Calculated properties

1. monoclinic HfO2 in P21/c, Rh on Hf's site, charge +1, spin 1, about C1 symmetry, nucleus: O with 1 Rh at 2.14 Å and 3 Hf at 2.17 to 2.37 Å, 2.14 Å from the atom with the most spin: r²SCAN on HSE06 geometries quadrupole coupling eQVzz/h of ¹⁷O -4.28 MHz, net spin on the atom (in its Voronoi cell) 0.035 electrons
2. alpha-Al2O3 in R-3c, Cd on Al's site, charge +1, spin 1, about C3 symmetry, nucleus: O with 4 Al at 1.86 to 1.98 Å, 2.6 Å from the atom with the most spin, mean of 3 alike: r²SCAN on HSE06 geometries quadrupole coupling eQVzz/h of ¹⁷O 1.75 MHz, net spin on the atom (in its Voronoi cell) 0.043 electrons
3. monoclinic ZrO2 in P21/c, La on Zr's site next to Ti on Zr's site, charge -2, spin 1/2, about C1 symmetry, nucleus: O with 2 Zr at 2.03 to 2.06 Å and 1 Ti at 2.10 Å, 2.1 Å from the atom with the most spin: r²SCAN on HSE06 geometries quadrupole coupling eQVzz/h of ¹⁷O -0.39 MHz, net spin on the atom (in its Voronoi cell) 0.011 electrons